Computed values

compound; functional; remark; result
interstitial Cl in a non-crystalline In-Ga-Zn mixed oxide (In:Ga:Zn = 1:3:2 by moles of metal); r2SCAN meta-GGA; "a learned potential made the glass; not checked against measurements; a lower hop is often missed; one hop doesn't show how mobile it is"; σ(E_a) over sites, lowest single hop of Cl, q = -1 0.72 eV
O at an interstitial site in amorphous InGaZnO4 formed by cooling at 3 K/ps; r2SCAN meta-GGA; "a learned potential made the glass; not checked against measurements; it may sooner change its charge at most sites; a lower hop is often missed"; standard deviation over sites of the lowest single-hop barrier (charge 0, the O-O bond passes to another pair of O) 0.25 eV
interstitial F in amorphous In-Ga-Zn oxide (In:Ga:Zn = 2:1:1); HISS; "a learned potential made the glass; not checked against measurements; a lower hop is often missed; one hop doesn't show how mobile it is"; σ(E_a) over sites, lowest single hop of F, q = -1 0.41 eV
interstitial H in a non-crystalline Ga-Sn-Zn mixed oxide (Ga:Sn:Zn = 1:2:4 by moles of metal); HSE06 (relaxed in HSE06); "a learned potential made the glass; not checked against measurements; a larger cell would probably lower r2SCAN's barrier at some sites"; σ_sites of the minimum single-hop barrier for H moving from a metal to a hydroxyl, q = -1 0.47 eV
V_O defect in amorphous In-Ga-Zn oxide, In/Ga/Zn = 2/1/3; r2SCAN meta-GGA; "a learned potential made the glass; not checked against measurements"; σ_sites of the minimum single-hop vacancy hopping barrier, q = +2 0.30 eV
F_O in amorphous In-Ga-Zn-O (In:Ga:Zn = 10:1:1); r2SCAN meta-GGA; "a learned potential made the glass; not checked against measurements; a lower hop is often missed; one hop doesn't show how mobile it is; the sites that gave a value needn't be typical"; σ(E_a) over sites, lowest single hop of F, q = +1 0.48 eV
interstitial O in a non-crystalline In-Ga-Zn mixed oxide (In:Ga:Zn = 2:1:2 by moles of metal); HSE06 hybrid DFT; "a learned potential made the glass; not checked against measurements; it may sooner change its charge at most sites; a lower hop is often missed"; standard deviation over sites of the lowest single-hop barrier (charge 0, the O-O bond passes to another pair of O) 0.18 eV
F_O in amorphous In-Ga-Zn-O (In:Ga:Zn = 1:2:1); HSE06 (relaxed in HSE06); "a learned potential made the glass; not checked against measurements; a lower hop is often missed; one hop doesn't show how mobile it is"; σ(E_a) over sites, lowest single hop of F, q = +1 0.41 eV
amorphous gallium tin oxide (Ga:Sn = 1:1 in atomic ratio) with interstitial hydrogen; HSE06 hybrid DFT; "a learned potential made the glass; not checked against measurements; in r2SCAN it would probably ionise first at some sites"; lowest single-hop barrier, standard deviation over sites (q = -1, H moves among the metals) 0.62 eV
Cl on O's site in amorphous In-Ga oxide (In:Ga = 1:5); HSE06 (relaxed in HSE06); "a learned potential made the glass; not checked against measurements; a lower hop is often missed; one hop doesn't show how mobile it is; the sites that gave a value needn't be typical"; σ(E_a) over sites, lowest single hop of Cl, q = +1 0.64 eV